{"compound": "tetragonal YbPdAuSi2", "space_group": "I-4m2, tetragonal", "method": "r²SCAN", "colour CIELAB (L*)": 75, "colour CIELAB (a*)": 1, "colour CIELAB (b*)": 10, "colour CIELAB (C*)": 10}
{"compound": "orthorhombic LaNbPt2Sn2", "space_group": "Pmn21, orthorhombic", "method": "HSE", "calculated least direct gap [eV]": 1.07, "calculated band gap with spin-orbit coupling [eV]": 0.84, "calculated least direct gap with spin-orbit coupling [eV]": 1.14}
{"compound": "tetragonal AgCu2PSe4", "space_group": "I-42m, tetragonal", "method": "r²SCAN", "electron density of states mass [m_e]": 0.10, "effective density of conduction states at 300 K [per cm³]": 8.4e+17, "distance to the next conduction band [eV]": 0.98, "hole mass [m_e]": 0.55, "hole density of states mass [m_e]": 0.72, "effective density of valence states at 300 K [per cm³]": 1.5e+19}
{"compound": "hexagonal Hf3Ti2Sb3", "space_group": "P63/mcm, hexagonal", "method": "r²SCAN", "calculated band gap [eV]": 0.00}
{"compound": "Ba2MnUTe6", "space_group": "I4/m", "method": "r²SCAN+rVV10", "net magnetic moment [μB/atom]": 0.52}
{"compound": "CeFe2GeO6", "space_group": "C2/m", "method": "r²SCAN+U", "largest spin moment within a sphere [μB]": 3.29}
{"compound": "monoclinic FeN2Se2", "space_group": "C2/m, monoclinic", "method": "r²SCAN+rVV10", "density [g/cm³]": 4.05}
{"compound": "monoclinic Ca3SbP", "space_group": "C2/m, monoclinic", "method": "r²SCAN+rVV10", "distance to the next valence band [eV]": 0.63}
{"compound": "tetragonal FePdAgAu", "space_group": "P4mm, tetragonal", "method": "r²SCAN", "bulk modulus [GPa]": 144}
{"compound": "monoclinic WNi2Rh6", "space_group": "C2/m, monoclinic", "method": "r²SCAN", "site moments (W) [μB]": -0.07, "site moments (Ni) [μB]": 0.41}
{"compound": "monoclinic Cs3Sb2", "space_group": "C2/c, monoclinic", "method": "r²SCAN+rVV10", "sizes of spin moments (with spin-orbit coupling, Sb) [μB]": 0.13, "net spin moment (with spin-orbit coupling) [μB per formula unit]": 0.90}
{"compound": "trigonal V2CTe2", "space_group": "P-3m1, trigonal", "method": "r²SCAN+rVV10", "states at Fermi level with spin-orbit coupling [per eV per atom]": 0.39}